Computed values

| formula | case | functional | remark | log10 of the binding constant at 25 °C |
|---|---|---|---|---|
| binding of the HO2⁻ anion to [Ba(H2O)9]²⁺ yielding [Ba(HO2)(H2O)8]⁺ + H2O in water | ligand, in any protonation state: peroxide | ωB97M-V/C-PCM//B3LYP-D4 with no outer waters | the same calculation in ωB97M-V/SMD missed its lab check | 8.8 |
| reaction of [Zn(H2O)6]²⁺ with H2P2O7²⁻ in water to give [Zn(H2P2O7)(H2O)4] and 2 H2O | ligand, in any protonation state: pyrophosphate | LC-ωPBE-D3(BJ)/SMD//B3LYP-D4 with no outer waters | the same calculation in ωB97M-V/SMD missed its lab check; the method's mean absolute error on like measurements is 8.8 log units | 12.7 |
| the aqueous equilibrium [SiF4(H2O)2] + F⁻ ⇌ [SiF5(H2O)]⁻ + H2O | - | r2SCAN-D4/SMD//B3LYP-D4 with 12 explicit outer waters | the same calculation in ωB97M-V/SMD missed its lab check; the method's mean absolute error on like measurements is 1.9 log units | 4.6 |
| the aqueous equilibrium [Fe(H2O)6]³⁺ + Br⁻ ⇌ [FeBr(H2O)5]²⁺ + H2O | - | PBE0-D3(BJ)/SMD//B3LYP-D4 with no outer waters | the same calculation in ωB97M-V/SMD missed its lab check; the method's mean absolute error on like measurements is 8.8 log units | 12.7 |
| C5H10NO2S⁻ binding to [Ru(H2O)6]³⁺ in water to give [Ru(C5H10NO2S)(H2O)3]²⁺ with release of 3 H2O | ligand, in any protonation state: L-methioninate | ωB97M-V/C-PCM//B3LYP-D4 with no outer waters | the same calculation in ωB97M-V/SMD missed its lab check | 49.3 |
| [Au(H2O)4]³⁺(aq) + NO3⁻(aq) ⇌ [Au(NO3)(H2O)3]²⁺(aq) + H2O | ligand, in any protonation state: nitrate | PBE0-D3(BJ)/SMD//B3LYP-D4 with 12 explicit outer waters | the same calculation in ωB97M-V/SMD missed its lab check; the method's mean absolute error on like measurements is 2.2 log units | 2.3 |
| [Ru(H2O)6]³⁺(aq) + CH2N5⁻(aq) ⇌ [Ru(CH3N5)(OH)(H2O)4]²⁺(aq) + H2O | ligand, in any protonation state: 5-aminotetrazolate | LC-ωPBE-D3(BJ)/SMD//B3LYP-D4 with no outer waters | the same calculation in ωB97M-V/SMD missed its lab check; the method's mean absolute error on like measurements is 8.8 log units | 23.7 |
| aqueous equilibrium [AgI2]⁻ + I⁻ ⇌ [AgI3]²⁻ | - | LC-ωPBE-D3(BJ)/SMD//B3LYP-D4 with no outer waters | the same calculation in ωB97M-V/SMD missed its lab check; the method's mean absolute error on like measurements is 8.8 log units | 1.3 |
| the aqueous equilibrium [Cu(H2O)6]²⁺ + CHO2⁻ ⇌ [Cu(CHO2)(H2O)5]⁺ + H2O | ligand, in any protonation state: formate | r2SCAN-D4/SMD//B3LYP-D4 with 12 explicit outer waters | the same calculation in ωB97M-V/SMD missed its lab check; the method's mean absolute error on like measurements is 1.9 log units | 3.6 |
| the aqueous equilibrium [Hg(H2O)6]²⁺ + C6H4N3⁻ ⇌ [Hg(C6H5N3)(OH)(H2O)]⁺ + 4 H2O | ligand, in any protonation state: benzotriazole | r2SCAN-D4/SMD//B3LYP-D4 with 12 explicit outer waters | the same calculation in ωB97M-V/SMD missed its lab check; the method's mean absolute error on like measurements is 1.9 log units | 9.4 |
| binding of F⁻ to [CoF5(H2O)]²⁻ in water to give [CoF6]³⁻ and H2O | - | LC-ωPBE-D3(BJ)/SMD//B3LYP-D4 with no outer waters | the same calculation in ωB97M-V/SMD missed its lab check; the method's mean absolute error on like measurements is 8.8 log units; a species may have a lower form | 4.0 |
| formation of [Zn(C5H7O2)(H2O)4]⁺ from [Zn(H2O)6]²⁺ and C5H7O2⁻ with release of 2 H2O in aqueous solution | ligand, in any protonation state: acetylacetonate | LC-ωPBE-D3(BJ)/SMD//B3LYP-D4 with no outer waters | the same calculation in ωB97M-V/SMD missed its lab check; the method's mean absolute error on like measurements is 8.8 log units | 14.6 |